Calculated properties

La2OSe2 (#14)
functional: r2SCAN shifted to the HSE06 gap
refractive index at long wavelengths: 2.48
electronic permittivity: 6.14
refractive index at 589 nm: 2.64
birefringence at long wavelengths: 0.074
birefringence at 589 nm: 0.093
Abbe number: 12

CoP2O6 (cobalt metaphosphate) (#15)
functional: r2SCAN+U
shear modulus: 38.4 GPa
Young's modulus: 97.3 GPa
Poisson ratio: 0.27
density: 3.36 g/cm³
hydrostatic bulk modulus: 67.8 GPa
universal anisotropy index: 0.69

Tl3YAc2Te6 (#12)
functional: r2SCAN+rVV10
band centre from the valence band top (filled shells, Ac 5f): -3.09 eV
electrons per atom (filled shells, Te 5s): 1.7
band centre from the valence band top (filled shells, Te 5s): -10.63 eV
electrons per atom (filled shells, Te 5p): 4.5
band centre from the valence band top (filled shells, Te 5p): -2.16 eV

C12H30IKN6O6 (R-3)
functional: r2SCAN+rVV10
nearest neighbours (O–H): 1.01 Å
nearest neighbours (N–H): 1.02 Å
nearest neighbours (C–H): 1.10 Å
nearest neighbours (K–O): 2.64 Å
nearest neighbours (H–I): 3.07 Å

La2Nb3O8S2 (#58)
functional: HSE06
computed least direct gap: 1.53 eV
computed band gap with spin-orbit coupling: 1.53 eV

Ta4MoRh (#123)
functional: r²SCAN
bulk modulus: 235 GPa

Sc2Zn3Si (#69)
functional: r²SCAN
density: 5.19 g/cm³

Sn4As6P (#9)
functional: r2SCAN+rVV10
plasma frequency: 1.80 eV
rms Fermi velocity: 3.56 ×10⁵ m/s
resistivity times mean free path: 59.0 ×10⁻¹⁶ Ω m²
lowest plasma frequency: 0.99 eV
highest plasma frequency: 2.66 eV
resistivity times mean free path along best axis: 29.6 ×10⁻¹⁶ Ω m²

Sr3ReH7 (P63/mmc)
functional: r²SCAN
computed least direct gap with spin-orbit coupling: 1.04 eV

Ba2Mn(OH)6 (#14)
functional: r2SCAN+U
elastic constant (C44): 27.8 GPa
elastic constant (C55): 31.9 GPa
elastic constant (C66): 24.2 GPa
elastic constant (C15): -1.7 GPa
elastic constant (C25): -5.8 GPa
elastic constant (C35): 2.1 GPa

HfAuZn2 (#63)
functional: r²SCAN
interband ε2 (0.5 eV): 54
interband ε2 (0.75 eV): 28
interband ε2 (1 eV): 32
interband ε2 (1.25 eV): 31
interband ε2 (1.5 eV): 22
interband ε2 (2 eV): 16

La3MgZn (Cmcm)
functional: r²SCAN
mean Bader basin volume (La): 32.1 Å³
mean Bader basin volume (Mg): 26.0 Å³
mean Bader basin volume (Zn): 31.3 Å³

FeBr2·4H2O (P21/c)
functional: HSE06
computed band gap: 4.2 eV

Rb2OsCl5F (#107)
functional: r2SCAN+rVV10 shifted to the HSE06 gap
computed onset above band gap: 1.16 eV
onset of direct absorption at 10 per μm: 3.04 eV
direct absorption at 589 nm: 0.031 per μm
efficiency of an ideal solar cell 0.5 μm thick by direct absorption: 3.1 %

ZnRh5S8 (#216)
functional: r²SCAN
formation energy: -0.6 eV/atom

PuBr3·6H2O (#13)
functional: r2SCAN+rVV10
electrons per atom (filled shells, H 1s): 0.4
band centre from the valence band top (filled shells, H 1s): -9.05 eV
electrons per atom (filled shells, Br 4p): 5.5
band centre from the valence band top (filled shells, Br 4p): -2.79 eV